At the PBEsol level, FePSe (Immm) shows a density of electronic states g(E) within roughly 0.2 eV on either side of the Fermi level of 0.856 states/eV per atom, a spin polarization near E<sub>F</sub> of -15.47 % and a largest atomic spin magnetic moment of 0.639 μ_B.

At the HSE06 level, AlIn<sub>3</sub>ScN<sub>5</sub> (Imm2) (+1% biaxial strain in the (001) plane) shows an atomic volume of 14.2 A^3/atom.